Simulation summary

An H atom (neighbours Zn at 1.78 Å (which has 3 O); nearest O at 2.42 and 2.65 Å; H at 2.17 Å) with the most spin in its sphere at an O vacancy holding two H (charge +1; as two H on metals; the missing O was bonded to 1 In and 3 Zn; nearest metals Zn at 1.8 Å, In at 2.0 Å, Zn at 2.1 Å, Zn at 3.0 Å and Zn at 3.1 Å) in a-InGaZnO4 (low density, 4.75 g/cc) was studied in LAK on r²SCAN geometries (remark: a learned potential made the glass; the structure isn't a minimum in HSE06; this form is never the stable one in HSE06), where its s contribution to the local spin moment in the PAW sphere equals 0.274 electrons.
HCl adsorbed on amorphous SiO2 with 2.1 OSiMe3 and 2.1 OH per nm² (coverage 0.69 per nm², intact) was studied in RPA+rSE@PBEsol//r²SCAN+rVV10 (remark: not checked against measurements; one small patch, and a learned potential made the glass; the surface is metastable, as it has a lower form), where its binding energy to the surface (negative if bound) equals -0.36 eV.